First-principles data

Calculations on SiH₄ adsorbate on the clean (110) surface of tantalum (coverage 0.81 per nm², reacted: split into SiH (on Ta) and 3 × H (on Ta), 3 Si-H bonds opened) with r²SCAN+rVV10 yield a closest bonding distance of adsorbate Si to surface Ta of 2.53 Å and a closest bonding distance of adsorbate H to surface Ta of 1.99 Å.

Calculations on cyclo[CH(SiI2)CHCHCHCH] adsorbed on Si-terminated TaSi2(10-12) with rev-vdW-DF2 (remark: some starts fell apart, so it may be short-lived) yield a shortest interfacial Si–Ta bond, adsorbate Si to surface Ta of 2.64 Å, a d_min(Si_ads-Si_surf) of 2.86 Å, a shortest interfacial I–Ta bond, adsorbate I to surface Ta of 3.05 Å, a shortest interfacial I–Si bond, adsorbate I to surface Si of 3.07 Å, a shortest interfacial C–Si bond, adsorbate C to surface Si of 1.94 Å and a shortest interfacial C–Ta bond, adsorbate C to surface Ta of 2.77 Å.

With r²SCAN+rVV10, we obtain for SiH₂Cl₂ on bare θ-TaN(0001) with an Ta outermost layer (intact molecule, surface coverage 1.12 nm^-2) (remark: the surface is metastable, as it has a lower form; at best metastable, as a reacted form is lower in r2SCAN+rVV10) a closest bonding distance of adsorbate Si to surface Ta of 2.53 Å, a closest bonding distance of adsorbate Cl to surface Ta of 2.54 Å, a closest bonding distance of adsorbate H to surface Ta of 1.88 Å, a largest change in Si-Cl bond length on adsorption of 0.240 Å and a largest change in Si-H bond length on adsorption of 0.229 Å.